DFT results

We ran r2SCAN+rVV10 on AgIn (space group P-6m2) (+1.5% biaxial strain in the (0001) plane) (remark: doubtful) and found that its E(ε) − E(0) is 3.340 meV/atom.
When γ-TeO2 (space group P212121) (+2.4% uniaxial strain along [100]) is calculated with GGA-PBE, the E(ε) − E(0) is 0.833 meV/atom and the uniaxial normal stress (compression negative) is 0.927 GPa.
We ran PET-OMAD-S (machine-learned potential) on YSc₂AlN₄ (yttrium scandium aluminum nitride) (space group P2/m, no. 10) (-4.5% strain along [010], no Poisson relaxation) and found that its E(ε) − E(0) is 31.41 meV/atom and its uniaxial normal stress (compression negative) is -20.91 GPa.
We ran MACE-MPA-0 (machine-learned potential) on HfVO₄ (hafnium vanadium oxide) (space group P2₁/c, no. 14) (+1.6% strain along [010], no Poisson relaxation) and found that its E(ε) − E(0) is 2.471 meV/atom and its uniaxial normal stress (compression negative) is 4.251 GPa.
When ordered Cd₀.₅Hg₀.₅Te (space group P3m1, no. 156) ((0001) biaxial strain, ε = -1%) is calculated with GGA-PBEsol, the E(ε) − E(0) is 1.813 meV/atom and the average in-plane stress (tensile positive) is -0.779 GPa.
We ran PET-OMat-S+D3(BJ) (machine-learned potential) on ordered Hf₀.₂₅Zr₀.₇₅O₂ (space group Amm2, no. 38) ((001) biaxial strain, ε = -1%) and found that its E(ε) − E(0) is 3.988 meV/atom and its average in-plane stress (tensile positive) is -5.762 GPa.
We ran GGA-PBEsol on a 2D sheet of PtSe₂ (platinum selenide) (biaxial strain ε∥ = -1.5%) and found that its E(ε) − E(0) is 5.771 meV/atom and its mean normal membrane stress (tension positive) is -1.464 N/m.
We ran SevenNet-0 (machine-learned potential) on BaPbTi₂O₆ (barium lead titanium oxide) (space group I4mm, no. 107) ((110) biaxial strain, ε = +1%) and found that its E(ε) − E(0) is 0.829 meV/atom and its average in-plane stress (tensile positive) is 0.911 GPa.
When CdZn3S2Te2 (space group P-4m2) (-0.8% biaxial strain in the (001) plane) is calculated with LDA, the E(ε) − E(0) is 0.638 meV/atom and the average in-plane stress (tensile positive) is -0.536 GPa.
We ran PET-OMAD-S (machine-learned potential) on a 2D sheet of ordered W₀.₅Mo₀.₅SSe (biaxial strain ε∥ = +0.8%) and found that its E(ε) − E(0) is 1.909 meV/atom and its mean normal membrane stress (tension positive) is 1.277 N/m.
When the Y-Fe-Ni compound Y₂Fe₅Ni₅ (space group Amm2, no. 38) ((001) biaxial strain, ε = +2%) is calculated with MACE-MPA-0 (machine-learned potential), the E(ε) − E(0) is 7.835 meV/atom and the average in-plane stress (tensile positive) is 4.239 GPa.
We ran PET-OMAD-S+D3(BJ) (machine-learned potential) on Mg₆ZnO₇ (magnesium zinc oxide) (space group R-3m, no. 166) (+0.8% uniaxial strain parallel to [0001]) and found that its E(ε) − E(0) is 0.593 meV/atom and its uniaxial normal stress (compression negative) is 2.639 GPa.
When Pb₃ZrTi₂O₉ (lead zirconium titanium oxide) (space group Cmm2, no. 35) (+2.4% uniaxial strain parallel to [010]) is calculated with MACE-MPA-0 (machine-learned potential), the E(ε) − E(0) is 2.717 meV/atom and the uniaxial normal stress (compression negative) is 2.261 GPa.
When ordered Ge₀.₂₅Si₀.₇₅O₂ (space group C2, no. 5) ((001) biaxial strain, ε = -1%) is calculated with SevenNet-l3i5 (machine-learned potential), the E(ε) − E(0) is 0.544 meV/atom and the average in-plane stress (tensile positive) is -0.564 GPa.
We ran r²SCAN on ordered Hg₀.₅Zn₀.₅Se (space group P3m1, no. 156) ((10-10) biaxial strain, ε = -0.8%) and found that its E(ε) − E(0) is 0.964 meV/atom and its average in-plane stress (tensile positive) is -0.701 GPa.
We ran MACE-MPA-0 (machine-learned potential) on the Ru-Fe-Pt compound RuFe₅Pt₂ (space group Cmmm, no. 65) (shear strain of +2.25% between the [100] and [010] directions) and found that its E(ε) − E(0) is 2.406 meV/atom and its shear stress is 2.579 GPa.